Formula	Space group	System	Theory	Result
orthorhombic CuCdVO4	Cmcm, no. 63	-	PBEsol	shear elastic modulus 33 GPa; modulus of elasticity 90 GPa
Zn2SiS4	I-42m	(101) surface	DD-RSH-CAM, as a correction to r²SCAN	electron affinity χ calculated with DD-RSH-CAM 2.69 eV; ionisation potential of the most stable crystal face calculated with DD-RSH-CAM 7.54 eV